DFT results

Q: What does PET-MAD-S 1.6 (machine-learned potential) give for K5AgSe3 (P-62m)?
A: The E_form is -1.03 eV per atom.